First-principles data

When rhombohedral NiCoTa2Si2 [R3m, No. 160] (+3.38% shear strain between [11-20] and [1-100]) is calculated with PBEsol, the theoretical bandgap energy is 0.00 eV. We ran revPBE on In2AlGaO6 [R3] (-3% biaxial strain in the (0001) plane, other dimensions held) and found that its theoretical bandgap energy is 2.46 eV. When BaYMn2O5 [P4/mmm] (-2.4% uniaxial strain along [001]) is calculated with PBEsol (remark: not the ground state), the theoretical bandgap energy is 0.00 eV. When trigonal Al5In2BN8 [P3m1, No. 156] (at 3 GPa) is calculated with HSE06@PBE, the theoretical bandgap energy is 2.11 eV.